According to PBEsol, Cs₂NaGaH₆ in Fm3̄m has an atomic volume of 15.1 Å3/atom. At the r2SCAN level, LaPdP in P-6m2 shows an atomic volume of 21.2 Å3/atom. According to r2SCAN, Cr₃OsO₈ in Cmmm has an atomic volume of 9.9 Å3/atom.